First-principles data

formula; symmetry; functional; lattice constant a [Å]; lattice constant c [Å]; density [g/cm³]; mean distance to the nearest neighbour [Å]
MoVS2Se2; P-6m2, #187; rev-vdW-DF2; 3.230; 12.53; 5.409; 2.448